DFT results

Calculations on PdAl (space group R-3m) with HISS yield a volume of 14.1 Å³ per atom. With SOGGA, we obtain for CaZrHf2O7 (space group C2) (remark: doubtful: it includes the strain energy of another functional's geometry) a formation energy of -3.35 eV per atom. Calculations on Pb2HfTiO6 (space group Imm2) (P = 4 GPa) with r²SCAN yield a volume of 13.7 Å³ per atom. Calculations on SrCaMgSe3 (space group C2/c) with AK13 yield a calculated smallest direct gap of 4.208 eV. With PET-MAD-S 1.6+D3(BJ) (machine-learned potential), we obtain for Cs2CaH2F2 (space group I4/mmm) (P = 4 GPa) a volume of 19.7 Å³ per atom. With MACE-MPA-0 (machine-learned potential), we obtain for CoPtCu10 (space group C2/m) a volume of 12.3 Å³ per atom. Calculations on Ti2Mo (space group C2/m) with r²SCAN yield a density of states within about 0.2 eV of the Fermi level of 1.342 states/eV per atom, a mean Fermi velocity of 2.797 10⁵ m/s, a Drude plasma energy (mean over directions) of 4.780 eV and a resistivity times mean free path, ρλ (mean over directions) of 7.623 10⁻¹⁶ Ω m². Calculations on hexagonal Pd2Ge (space group P-62m) ((0001)-plane biaxial strain: -3%) with PET-OMat-S (machine-learned potential) yield a lowest optical phonon at the zone centre (negative if imaginary) of 53.90 cm⁻¹. Calculations on Y3O4I (space group P4/mmm) with optB88-vdW yield an electron effective mass of 0.90 electron masses. With GGA-PBEsol, we obtain for B2NP (space group P-4m2) a formation energy of -0.46 eV per atom. With r²SCAN, we obtain for AuCuSb2Se4 (space group I-4) a formation energy of 0.02 eV per atom. With WC, we obtain for Ru2Pt (space group R32) a calculated band gap of 0.00 eV.